When a surface Mo atom (bonded to H and 10 Mo, and to C of the adsorbate; level with the adsorbate-free surface's top heavy atom; one of 3 alike) beside intact adsorbed Hf(MeCp)2Me(OMe) on bare Mo(110) (coverage 0.65 per nm²) is calculated with r2SCAN ΔSCF on r2SCAN+rVV10 geometries (remark: its lab check passed, but had no case like this; partly dissociated, with a bond stretched by over 18%; at best metastable, as a reacted form is lower), the binding energy of the Mo 3d5/2 photoemission line (zero at the Fermi level, calibrated using one measured line) is 227.66 eV, the Mo 3d5/2 relative binding energy (substrate line set to zero) is -0.23 eV, the initial-state term of ΔEB(Mo 3d5/2) relative to the substrate line is -0.09 eV and the final-state term of ΔEB(Mo 3d5/2) relative to the substrate peak is -0.14 eV.